DFT results

[HSE06 on r²SCAN geometries] amorphous In-Ga-Zn-O (In:Ga:Zn = 3:2:1), Ga atom (bonded to 5 O; 3.94 Å from the defect) at interstitial H (charge -1; as H on metal; nearest metals In at 1.8 Å, In at 1.9 Å, In at 2.7 Å, In at 3.0 Å and Zn at 3.2 Å) (remark: such values missed their lab check; a learned potential made the glass; usually not the lowest form at this charge): quadrupole coupling C_Q of ⁷¹Ga = 19.6 MHz
[r²SCAN ΔSCF on r²SCAN+rVV10 geometries] hydroxyl-covered hexagonal La₂O₃(0001) bearing 10.0 OH groups per square nanometer, surface O atom (bonded to 2 H and La; donating 2 H bonds to O; 0.5 Å above the adsorbate-free surface's top heavy atom) beside reacted acetylacetone (enol) (split into C5H7O2 (on La) and H (on O)), coverage = 0.83/nm2 (remark: its lab check passed, but had no case like this; one of several forms of this termination; the surface is metastable, as it has a lower form; the substrate's O line converged slowly; other products may be lower): initial-state part of the O 1s shift (relative to the substrate's own line) = 2.21 eV
[rev-vdW-DF2//r²SCAN+rVV10] Ta(110) whose terrace holds 3.3 Cl atoms per nm², etch step *TaCl2 + *Cl → TaCl3(g) (the Ta is an adatom, and takes Cl from the terrace), A = 1.23 nm² per surface cell (remark: not checked against measurements; a higher saddle may lie on the way; other bonds change too): activation barrier = 0.58 eV, reverse barrier (from the adsorbed products) = 0.37 eV, overall barrier (largest rise from any state to a later one, desorption included) = 5.17 eV
[rev-vdW-DF2 on r²SCAN+rVV10 geometries] InGaZnO₄ (amorphous), reaction Zn-O + H2S → Zn-SH + H-O of one molecule with one Zn-O bond, for cleavage of one typical 2.01 Å bond between the Zn under attack (bound to 4 O) and the departing O (bound to 2 Zn and 2 In, at 107°, 118° and 127° to that bond) (remark: the same calculation in r2SCAN+rVV10 missed its lab check on reaction energies; a learned potential made the glass; other bonds change too; the search is unsure in glasses with a metal; the molecule falls apart with no barrier): reaction energy (from the free gas and the empty glass, negative if favourable) = 2.24 eV
[r²SCAN+rVV10//rev-vdW-DF2] reaction 2 WOF4(g) + 3/2 SiH4(g) → W(s) + WO2F2(g) + 3/2 SiF4(g) + 3 H2(g) (remark: this method missed its lab check, putting depositions too far uphill): electronic reaction energy = -4.68 eV, reaction free energy with each gas at 1 bar (200 °C) = -5.72 eV, reaction free energy with each gas at 1 bar (300 °C) = -5.92 eV, reaction free energy with each gas at 1 bar (400 °C) = -6.13 eV
[r2SCAN] c-BN, Pt in an interstitial position (remark: this charge state isn't settled): distance from the Pt atom to its nearest neighbour, N (charge +3) = 1.86 Å
[PBEsol] bare Ru(0001), band of the in-plane vibration of H bonded to three Ru (the lower in wavenumber of 2 such; one mode per cell) at the reacting site after the step NMe2* → MeN=CH2* + H* (earlier: NMe2 is adsorbed alone), 1.0 nm² cell (remark: such values missed their lab check in r2SCAN+rVV10; the product may have lower forms): harmonic wavenumber = 824 cm-1
[rev-vdW-DF2] CH₂CHCH₂ on SiCl-precovered (5.7 nm⁻²) Ni-terminated δ-Ni₂Si(100), b<a<c, lateral cell area: 1.05 nm² (remark: the layer rearranges into a higher form than its reference, and a lower one may exist): net Bader charge on the adsorbate = -0.08 e, work function change on adsorption = -0.06 eV, highest harmonic wavenumber of the adsorbate = 3146 cm-1